{"formula": "Nb₂VC₂", "sg": "No. 12", "xc": "phonons alone in r2SCAN, at 300 K", "r2SCAN electron mean free path at 300 K, including any spin-orbit correction [nm]": 6.0, "phonon contribution to the electrical resistivity at 300 K at the r2SCAN level, with any spin-orbit coupling (SOC) correction included [μΩ cm]": 26.31}
{"formula": "Zr₅ZnSb₃", "sg": "No. 193", "xc": "the Boltzmann equation for a metal (on r2SCAN's electron-phonon coupling, with PBEsol's spin-orbit correction)", "r2SCAN electron mean free path at 300 K, including any spin-orbit correction [nm]": 6.2, "phonon contribution to the electrical resistivity at 300 K at the r2SCAN level, with any spin-orbit coupling (SOC) correction included [μΩ cm]": 52.24, "ρ(300 K) for 8 nm × 8 nm wire (r2SCAN, SOC-corrected where applicable) [μΩ cm]": 60.2, "Drude relaxation time at 300 K [fs]": 16.28, "ρ_max/ρ_min over directions (r2SCAN, SOC-corrected where applicable)": 1.47, "phonon-limited resistivity at 300 K along the most conductive direction (r2SCAN, with any spin-orbit correction) [μΩ cm]": 41.04}
{"formula": "ZrMoGe", "sg": "No. 62", "xc": "phonons alone in r2SCAN, at 300 K", "r2SCAN electron mean free path at 300 K, including any spin-orbit correction [nm]": 6.2, "phonon contribution to the electrical resistivity at 300 K [μΩ cm]": 39.59}
{"formula": "Ca3Rh4Ga4", "sg": "I-43m", "xc": "phonons alone in r2SCAN, at 300 K", "r2SCAN electron mean free path at 300 K, including any spin-orbit correction [nm]": 7.6, "phonon contribution to the electrical resistivity at 300 K at the r2SCAN level, with any spin-orbit coupling (SOC) correction included [μΩ cm]": 72.24}
{"formula": "TaMo", "sg": "No. 65", "xc": "the Boltzmann equation for a metal (on r2SCAN's electron-phonon coupling, with PBEsol's spin-orbit correction)", "r2SCAN electron mean free path at 300 K, including any spin-orbit correction [nm]": 10.3, "phonon contribution to the electrical resistivity at 300 K at the r2SCAN level, with any spin-orbit coupling (SOC) correction included [μΩ cm]": 7.29, "ρ(300 K) for 8 nm × 8 nm wire (r2SCAN, SOC-corrected where applicable) [μΩ cm]": 13.1, "electron transport relaxation time τ_tr at 300 K (Drude model, r2SCAN, incl. any SOC correction) [fs]": 11.2, "ρ_max/ρ_min over crystal directions": 1.14, "ρ_ph(300 K) along the most conductive axis [μΩ cm]": 6.78}
{"formula": "Mg₂NiIn₈", "sg": "No. 123", "xc": "phonons alone in r2SCAN, at 300 K", "r2SCAN electron mean free path at 300 K, including any spin-orbit correction [nm]": 7.2, "phonon contribution to the electrical resistivity at 300 K [μΩ cm]": 16.61}
{"formula": "CaGaGe", "sg": "No. 194", "xc": "phonons alone in r2SCAN, at 300 K", "r2SCAN electron mean free path at 300 K, including any spin-orbit correction [nm]": 6.4, "phonon contribution to the electrical resistivity at 300 K at the r2SCAN level, with any spin-orbit coupling (SOC) correction included [μΩ cm]": 110.72}
{"formula": "K₂PtAg₃", "sg": "No. 166", "xc": "the Boltzmann equation for a metal (on r2SCAN's electron-phonon coupling, with PBEsol's spin-orbit correction)", "r2SCAN electron mean free path at 300 K, including any spin-orbit correction [nm]": 15.4, "phonon contribution to the electrical resistivity at 300 K at the r2SCAN level, with any spin-orbit coupling (SOC) correction included [μΩ cm]": 15.49, "ρ(300 K) for 8 nm × 8 nm wire (r2SCAN, SOC-corrected where applicable) [μΩ cm]": 32.0, "electron transport relaxation time τ_tr at 300 K (Drude model, r2SCAN, incl. any SOC correction) [fs]": 19.5, "ρ_max/ρ_min over crystal directions": 1.76, "ρ_ph(300 K) along the most conductive axis [μΩ cm]": 11.02}